At the RPBE level, Ir self-diffusion along the coincidence interface of Ir(111) with O-terminated α-quartz SiO2(0001) (matched at 13:4 surface cells, rotated by 13.9°, SiO2 strained by -0.4% and -0.4%) (remark: the same calculation in r2SCAN missed its lab check; an idealized interface; metastable, as the host can rebuild around the defect) shows an energy of formation of an Ir vacancy of 0.14 eV and an Ir self-interstitial formation energy of 1.02 eV.